According to a mean-field microkinetic model on optB88-vdW//rev-vdW-DF2 (worse than guessing on published processes), thermal ALD of MoSi2 on Si-terminated hexagonal MoSi2(10-11) from Mo(CO)6, then SiH3CH3 (doses: 10 Pa for 2 s then 100 Pa for 10 s, with 5 s purges) (remark: this model missed its lab check; the model has no sink for the precursor's carbon, so any that stays limits growth; saturation is unsure, as dense layers rebuild the surface; no growth of MoSi2, with solid SiC favoured; that may be false, as this functional puts deposition too far uphill; not yet steady) has a net Mo growth per cycle (100 °C) of 0.00 atoms/nm² and a net Si growth per cycle (100 °C) of 0.0053 atoms/nm².
According to a mean-field microkinetic model on RPBE//rev-vdW-DF2 (worse than guessing on published processes), thermal ALD of Mo5Si3 on Si-terminated Mo5Si3(110) using MoCl4 and then SiH4 (doses: 10 Pa for 2 s then 100 Pa for 10 s, with 5 s purges) (remark: this model missed its lab check; some by-products' volatility is assumed; self-limited growth, off the film's composition; the amount may depend on the film's assumed reach) has a net Mo growth per cycle (400 °C) of 3.1 atoms/nm² and a net Si growth per cycle (400 °C) of 6.1 atoms/nm².